Compound, Space group, System, Theory, Remark, Result
CdZnS2, F-43m, -, MACE-MPA-0 (machine-learned potential), -, volume 23 Å³/atom
NiZnO2, "P1, #1", -, CHGNet 0.3.0 (machine-learned potential), doubtful: it relaxed to a cell whose proportions differ from the given one's by over 8%, shear modulus (Hill average) 23.56 GPa; Young's modulus (Hill average) 65.66 GPa; highest zone-centre vibration of the computed cell 466.1 cm⁻¹; Poisson's ratio (Hill average) 0.393; longitudinal speed of sound in a polycrystal 4.888 km/s; transverse speed of sound in a polycrystal 2.050 km/s
MoCrO6, Pm, -, PBE+D3(BJ), -, formation energy -1.8 eV/atom
Rb2TeO3, "C2/m, #12", "(010) biaxial strain, ε_∥ = +2%, ε_⊥ = 0", PBE+D4, -, calculated band gap 3.6 eV
NaNbO3, "R3m, #160", "(0001) biaxial strain, ε = +1.6%", GGA-PBEsol, -, "energy relative to the unstrained cell 4.929 meV/atom; mean in-plane stress, positive in tension 4.246 GPa"
Li5PH2, "P4/mmm, #123", -, PBE+D3(BJ), -, lowest optical phonon at the zone centre (negative if imaginary) 249.1 cm⁻¹
ordered In0.25Ga0.25Al0.5P, "Pmm2, #25", -, r²SCAN, -, calculated band gap 1.8 eV
Li3Hg, Pm-3m, -, vdW-DF-cx, -, density of states within about 0.2 eV of the Fermi level 0.372 states/eV per atom; mean Fermi velocity 8.199 10⁵ m/s
ordered Ba0.5Sr0.5CrO3, "Fm-3m, #225", "(001) biaxial strain, ε = +3%", vdW-DF2, -, density of states within about 0.2 eV of the Fermi level 0.736 states/eV per atom; largest spin moment on one atom 1.700 μB
WMoO6, P21, -, GGA-PBEsol, doubtful, mean electron effective mass 0.50 m_e
Ag2CuIn, "P3m1, #156", "(0001) biaxial strain, ε = -1.5%", rev-vdW-DF2, "doubtful: the k-mesh, or the interpolation on it, may be too coarse", density of states within about 0.2 eV of the Fermi level 0.293 states/eV per atom
hcp Ni, -, "(0001) biaxial strain, ε_∥ = +3%, ε_⊥ = 0", GGA-PBEsol, -, lowest optical phonon at the zone centre (negative if imaginary) 139.3 cm⁻¹
ordered Ga0.5Al0.5P, "R3m, #160", -, GFN1-xTB (tight binding), without LO-TO splitting, highest zone-center phonon frequency 370 cm-1
Ba2Hf2N3H3, "P-4m2, #115", -, GGA-PBE, -, volume 15 Å³/atom
Lu2Ni2In, "P4/mbm, #127", -, SevenNet-0 (machine-learned potential), -, volume 19 Å³/atom
Sr3HfTi2O9, "P4/mmm, #123", "(110) biaxial strain, ε = +1.6%", r²SCAN, -, calculated band gap 2.1 eV